Computed values

| Formula | Space group | System | Functional | Remark | Result |
|---|---|---|---|---|---|
| Cu2ScGaO4 | P-3m1 | O vacancy, site 2d at 1/3 2/3 0.42 | r2SCAN with HSE06 band edges | further charges may be stable | unpaired electrons (charge +2) 0.00; unpaired electrons (charge +1) 1; unpaired electrons (charge 0) 0.00 |
| MgTa2O6 | Pbcn | tantalum self-interstitial (Ta_i) | r2SCAN with HSE06 band edges | further charges may be stable | unpaired electrons (charge -3) 2 |
| Zn4P6N12S | I-43m | N on Zn's site | r2SCAN with HSE06 band edges | - | unpaired electrons (charge +2) 1; unpaired electrons (charge +1) 0.00; unpaired electrons (charge 0) 1; unpaired electrons (charge -2) 1; unpaired electrons (charge -3) 0.00 |
| Pr2MoB2O9 | P-1 | beryllium substitutional on boron (Be_B), Wyck. 2i, x/a = 0.24, y/b = 0.75, z/c = 0.84 | r2SCAN with HSE06 band edges | - | unpaired electrons (charge +1) 0.00; unpaired electrons (charge 0) 1; unpaired electrons (charge -1) 0.00 |
| Sr2AlNbO6 | Fm-3m | O vacancy | r2SCAN with HSE06 band edges | - | unpaired electrons (charge +2) 0.00; unpaired electrons (charge +1) 1; unpaired electrons (charge 0) 0.00; unpaired electrons (charge -1) 1 |
| beta-SiC | - | oxygen substitutional on carbon (O_C) | r2SCAN with HSE06 band edges | further charges may be stable | unpaired electrons (charge +2) 0.00; unpaired electrons (charge +1) 1 |
| Mg3Se2S | Cc | F on S's site | r2SCAN+rVV10 with HSE06 band edges | - | unpaired electrons (charge +1) 0.00; unpaired electrons (charge 0) 1; unpaired electrons (charge -1) 0.00 |
| In3GaO6 | Ia-3 | Co on Ga's site | r2SCAN with HSE06 band edges | - | unpaired electrons (charge +2) 2; unpaired electrons (charge +1) 1; unpaired electrons (charge 0) 0.00; unpaired electrons (charge -1) 3 |